crystal	case	functional	remark	result
polar orthorhombic ZrO2 (space group 29) with cation-site Sc at 12.5% and compensating O vacancies on 3.12% of the O sublattice	(001) film under 0% biaxial strain, one quasirandom Zr28Sc4O62 supercell, lowest of the unconstrained polarization-reversal paths found, 32 f.u. reversed	r²SCAN+rVV10	not checked against measurements	switching barrier 10.3 meV per formula unit
Hf0.5Zr0.5O2:(Y,Mo) in the polar Pca2₁ phase, on 12.5% and 6.25% of cation sites respectively	zero stress, single Hf13Zr13Y4Mo2O64 SQS, homogeneous polarization switching via the tetragonal phase	DFT-LDA	not checked against measurements; the tetragonal structure is distorted	switching barrier 28.5 meV per formula unit; energy of the reversed state relative to the start, with the dopants left in place 2.9 meV per formula unit; spontaneous polarization (half the charge switched along c) 52.1 μC/cm²
Mg-Sn co-doped wurtzite GaN with 12.5% Mg and 12.5% Sn on the cation sites	stress-free, one Ga36Mg6Sn6N48 SQS, most favourable unconstrained ferroelectric reversal path identified in a cell of 48 f.u.	r2SCAN meta-GGA	not checked against measurements	switching barrier 94.5 meV per formula unit
polar orthorhombic (Pca21) Hf0.5Zr0.5O2 with Sc on 6.25% of the cation sites and H on 3.12% of the anion sites	stress-free, one quasi-random Hf15Zr15Sc2O62H2 cell, uniform polarization reversal with the polar and spacer layers swapping roles	r2SCAN meta-GGA	not checked against measurements; another path to the same state is lower	switching barrier 79.5 meV per formula unit
ZrO2:(Ca,W) in the polar Pca2₁ phase, on 6.25% and 6.25% of cation sites respectively	zero stress, single Zr28Ca2W2O64 SQS, homogeneous polarization switching via the tetragonal phase	HSE06 on r²SCAN+rVV10 geometries	not checked against measurements	switching barrier 17.0 meV per formula unit
polar orthorhombic (space group No. 29) HfO2 with Sr on 3.12% of cation sites, compensating V_O on 1.56% and uncompensated V_O on 1.56% of O sites	zero stress, single Hf31SrO62 SQS, homogeneous polarization switching via the tetragonal phase	r2SCAN meta-GGA	not checked against measurements; the tetragonal structure is distorted	switching barrier 69.6 meV per formula unit; energy of the reversed state relative to the start, with the dopants left in place 36.9 meV per formula unit; spontaneous polarization (half the charge switched along c) 47.5 μC/cm²
wurtzite AlN alloyed with Hf at 2.08% of the metal sites and C at 2.08% of the non-metal sites	stress-free, one Al47HfCN47 SQS, most favourable unconstrained ferroelectric reversal path identified in a cell of 48 f.u.	DFT-LDA	not checked against measurements	switching barrier 86.7 meV per formula unit
polar orthorhombic (Pca21) ZrO2	(011) film at +1% biaxial strain, uniform polarization reversal with oxygen crossing the cation planes, through Pbcm	DFT-LDA	not checked against measurements	switching barrier 135.4 meV per formula unit; spontaneous polarization (half the charge switched along c) 67.0 μC/cm²
polar orthorhombic (Pca21) Hf0.5Zr0.5O2 with Sn on 6.25% of the cation sites	(111) film at +2% biaxial strain, one quasi-random Hf15Zr15Sn2O64 cell, uniform polarization reversal with oxygen crossing the cation planes, through Pbcm	HSE06 on r²SCAN+rVV10 geometries	not checked against measurements	switching barrier 204.4 meV per formula unit
polar orthorhombic HfO2 (space group 29) with cation-site Tb at 6.25% and compensating O vacancies on 1.56% of the O sublattice	unstressed, a single quasi-random Hf30Tb2O63 supercell, uniform P reversal in which polar and spacer layers trade places	HSE06 on r²SCAN+rVV10 geometries	not checked against measurements; may be too low, as this method's own top may lie elsewhere; another path to the same state is lower	switching barrier 51.8 meV per formula unit
ZrO2:(La,Ta) in the polar Pca2₁ phase, on 6.25% and 6.25% of cation sites respectively	(001) film, +2% biaxial strain, Zr28La2Ta2O64 SQS cell, homogeneous polarization switching via the tetragonal phase	GGA-PBEsol	not checked against measurements; probably an upper bound; the tetragonal structure is distorted	switching barrier 14.9 meV per formula unit
polar orthorhombic (Pca21) ZrO2 with Sn on 6.25% of the cation sites	(001) layer under equibiaxial strain of +2%, one Zr30Sn2O64 special quasi-random cell, domain-wall-free switching with interchange of spacer and polar sublayers	r2SCAN meta-GGA	not checked against measurements	switching barrier 7.0 meV per formula unit; energy of the reversed state relative to the start, with the dopants left in place 0.0 meV per formula unit; spontaneous polarization (half the charge switched along c) 37.6 μC/cm²
polar orthorhombic (Pca21) HfO2 with Sn on 6.25% of the cation sites	film orientation (001), biaxial strain -2%, one Hf30Sn2O64 SQS, switching path: uniform, via Pbcm, oxygen through the cation planes	HSE06 on r²SCAN+rVV10 geometries	not checked against measurements	switching barrier 163.2 meV per formula unit
polar orthorhombic (Pca21) HfO2 with Li on 6.25% of the cation sites and compensating vacancies on 4.69% of the O sites	stress-free, one quasi-random Hf30Li2O61 cell, uniform polarization reversal through the tetragonal structure	GGA-PBEsol	not checked against measurements; the tetragonal structure is distorted	switching barrier 21.6 meV per formula unit; energy of the reversed state relative to the start, with the dopants left in place 5.8 meV per formula unit; spontaneous polarization (half the charge switched along c) 40.6 μC/cm²
HfO2:(Ba,Nb) in the polar Pca2₁ phase, on 6.25% and 12.5% of cation sites respectively	zero stress, single Hf26Nb4Ba2O64 SQS, homogeneous polarization switching via the tetragonal phase	r2SCAN meta-GGA	not checked against measurements	switching barrier 43.7 meV per formula unit; energy of the reversed state relative to the start, with the dopants left in place -23.7 meV per formula unit; spontaneous polarization (half the charge switched along c) 50.1 μC/cm²
polar orthorhombic (Pca21) HfO2 with Y on 6.25% of the cation sites and compensating vacancies on 1.56% of the O sites	(001) film at +1% biaxial strain, one quasi-random Hf30Y2O63 cell, uniform polarization reversal with oxygen crossing the cation planes, through Pbcm	r2SCAN meta-GGA	not checked against measurements	switching barrier 181.4 meV per formula unit; energy of the reversed state relative to the start, with the dopants left in place 3.6 meV per formula unit; spontaneous polarization (half the charge switched along c) 69.7 μC/cm²
polar orthorhombic HfO2 (space group 29) with cation-site Sc at 6.25% and compensating O vacancies on 1.56% of the O sublattice	(111) film, -3% biaxial strain, Hf30Sc2O63 SQS cell, homogeneous polarization switching via the tetragonal phase	GGA-PBEsol	not checked against measurements	switching barrier 34.4 meV per formula unit; energy of the reversed state relative to the start, with the dopants left in place 0.4 meV per formula unit; spontaneous polarization (half the charge switched along c) 54.8 μC/cm²
Ca-Zr co-doped wurtzite GaN with 16.7% Ca and 16.7% Zr on the cation sites	(0001) film with ε_xx = ε_yy = 0% in the film plane, one Ga32Ca8Zr8N48 SQS supercell, all dipoles reversed together via the layered hexagonal structure	r2SCAN meta-GGA	not checked against measurements	switching barrier 328.6 meV per formula unit; energy of the reversed state relative to the start, with the dopants left in place -2.4 meV per formula unit; spontaneous polarization (half the charge switched along c) 112.9 μC/cm²
wurtzite AlN with Ga on 8.33% of the cation sites and La on 8.33% of the cation sites	stress-free, one quasi-random Al40Ga4La4N48 cell, lowest unconstrained path found for polarization reversal in 48 formula units	GGA-PBEsol	not checked against measurements	switching barrier 65.9 meV per formula unit
Hf0.5Zr0.5O2 in the polar orthorhombic Pca2_1 phase	(101) film under +3% biaxial strain, one quasirandom Hf16Zr16O64 supercell, lowest of the unconstrained polarization-reversal paths found, 32 f.u. reversed	r²SCAN+rVV10	not checked against measurements; the path passes a structure below both polar states; its saddle is one of uniform reversal	switching barrier 9.1 meV per formula unit
wurtzite AlN:Mg,Hf (12.5 cation% Mg, 12.5 cation% Hf, substituted as whole cation columns along c)	stress-free conditions, Al36Mg6Hf6N48 computational cell, concerted polarization reversal of the whole cell via the layered hexagonal geometry	GGA-PBEsol	not checked against measurements	switching barrier 113.4 meV per formula unit; energy of the reversed state relative to the start, with the dopants left in place 4.4 meV per formula unit; spontaneous polarization (half the charge switched along c) 114.1 μC/cm²
tin-doped wurtzite ZnO (4.17% of the cation sites) with 4.17% compensating cation vacancies	stress-free, one Zn44Sn2O48 SQS, most favourable unconstrained ferroelectric reversal path identified in a cell of 48 f.u.	r²SCAN+rVV10	not checked against measurements	switching barrier 52.5 meV per formula unit
O-doped wurtzite Al0.75Sc0.25N with O on 6.25% of anion sites and charge-compensating vacancies on 2.08% of cation sites	(0001) film under -1% biaxial strain, one quasirandom Al35Sc12N45O3 supercell, lowest of the unconstrained polarization-reversal paths found, 48 f.u. reversed	r²SCAN+rVV10	not checked against measurements	switching barrier 73.0 meV per formula unit
substoichiometric polar Pca2_1 Hf0.5Zr0.5O2 with uncompensated oxygen vacancies occupying 3.12% of the O sublattice	(001) film, -2% biaxial strain, Hf16Zr16O62 SQS cell, homogeneous polarization switching via the tetragonal phase	HSE06 on r²SCAN+rVV10 geometries	not checked against measurements	switching barrier 58.6 meV per formula unit
Ca-Hf co-doped wurtzite Al0.67Sc0.33N with 8.33% Ca and 8.33% Hf on the cation sites	no applied stress, one quasirandom Al24Sc16Hf4Ca4N48 supercell, single-domain homogeneous reversal by way of the h-BN-type structure	r²SCAN+rVV10	not checked against measurements	switching barrier 52.7 meV per formula unit; energy of the reversed state relative to the start, with the dopants left in place 10.4 meV per formula unit; spontaneous polarization (half the charge switched along c) 89.5 μC/cm²
HfO2:(Sc,V) in the polar Pca2₁ phase, on 6.25% and 6.25% of cation sites respectively	zero stress, single Hf28Sc2V2O64 SQS, homogeneous polarization switching via the tetragonal phase	DFT-LDA	not checked against measurements; the tetragonal structure is distorted	switching barrier 44.1 meV per formula unit; energy of the reversed state relative to the start, with the dopants left in place 5.2 meV per formula unit; spontaneous polarization (half the charge switched along c) 52.8 μC/cm²
Mg-Hf co-doped wurtzite AlN with 8.33% Mg and 8.33% Hf on the cation sites	(0001) film with ε_xx = ε_yy = -2% in the film plane, one Al40Mg4Hf4N48 SQS supercell, all dipoles reversed together via the layered hexagonal structure	DFT-LDA	not checked against measurements	switching barrier 450.3 meV per formula unit; energy of the reversed state relative to the start, with the dopants left in place 6.2 meV per formula unit; spontaneous polarization (half the charge switched along c) 136.6 μC/cm²
polar orthorhombic ZrO2 (space group 29) with cation-site Ga at 6.25% and compensating O vacancies on 1.56% of the O sublattice	film orientation (111), biaxial strain -1%, one Zr30Ga2O63 SQS, switching path: uniform, via Pbcm, oxygen through the cation planes	r²SCAN+rVV10	not checked against measurements; the polar phase is strongly distorted	switching barrier 117.0 meV per formula unit; energy of the reversed state relative to the start, with the dopants left in place 8.4 meV per formula unit; spontaneous polarization (half the charge switched along c) 74.9 μC/cm²; spontaneous polarization (normal to the film) 44.4 μC/cm²
wurtzite Al0.67Sc0.33N with Ca on 8.33% of the cation sites and Si on 8.33% of the cation sites	stress-free, one quasi-random Al24Sc16Si4Ca4N48 cell, lowest unconstrained path found for polarization reversal in 48 formula units	r²SCAN+rVV10	not checked against measurements	switching barrier 59.4 meV per formula unit
wurtzite Al0.75Sc0.25N with Be on 2.08% of the cation sites and O on 2.08% of the anion sites	stress-free, one quasi-random Al35Sc12BeN47O cell, uniform polarization reversal through the layered hexagonal structure	GGA-PBEsol	not checked against measurements	switching barrier 87.0 meV per formula unit; energy of the reversed state relative to the start, with the dopants left in place 4.3 meV per formula unit; spontaneous polarization (half the charge switched along c) 114.4 μC/cm²
polar orthorhombic (Pca21) HfO2 with La on 6.25% of the cation sites and compensating vacancies on 1.56% of the O sites	(111) film at 0% biaxial strain, one quasi-random Hf30La2O63 cell, uniform polarization reversal through the tetragonal structure	DFT-LDA	not checked against measurements; the tetragonal structure is distorted	switching barrier 66.1 meV per formula unit; energy of the reversed state relative to the start, with the dopants left in place 44.0 meV per formula unit; spontaneous polarization (half the charge switched along c) 50.3 μC/cm²
polar orthorhombic Hf0.5Zr0.5O2 (space group 29) with cation-site Lu at 6.25% and compensating O vacancies on 1.56% of the O sublattice	(001) layer under equibiaxial strain of -2%, one Hf15Zr15Lu2O63 special quasi-random cell, domain-wall-free switching with interchange of spacer and polar sublayers	HSE06 on r²SCAN+rVV10 geometries	not checked against measurements	switching barrier 49.9 meV per formula unit